Computed values

PET-OMat-S (machine-learned potential) gives ZrTi₂HfN₄ (P2/m, #10) a bulk modulus B0 of 250 GPa. GGA-PBEsol gives CuCaSe₂ (P4/mmm, #123) a bulk modulus B0 of 58 GPa. MACE-MPA-0 (machine-learned potential) predicts that CuIn2Al3O8 (Cm) has a bulk modulus B0 of 158 GPa. PBE+D3 predicts that Bi₃Ca (Pm-3m, #221) has a bulk modulus B0 of 45 GPa. PET-OMat-S (machine-learned potential) gives W3SiC4 (P-43m) a bulk modulus B0 of 235 GPa. r2SCAN+rVV10 gives chair graphane (CH) a bulk modulus B0 of 86 GPa. MACE-MPA-0 (machine-learned potential) gives YZn (Pm-3m) (on the lattice of LaZn) a bulk modulus B0 of 30 GPa. When unstrained YZn (Pm-3m) is measured, the bulk modulus is 62 GPa. PET-OMAD-S (machine-learned potential) predicts that In₂Ba₃O₅Cl₂ (I4/mmm, #139) has a bulk modulus B0 of 70 GPa. GGA-PBE predicts that Al₂NP (P3m1, #156) has a bulk modulus B0 of 111 GPa. PET-OMat-S (machine-learned potential) predicts that Ti₃HfSi₈ (Amm2, #38) has a bulk modulus B0 of 128 GPa. GGA-PBEsol predicts that NaSb₂ (Fd-3m, #227) (at the lattice parameters of NaBi₂) has a bulk modulus B0 of 24 GPa. PET-OMat-S (machine-learned potential) predicts that ReTcO6 (P4/mmm) has a bulk modulus B0 of 222 GPa.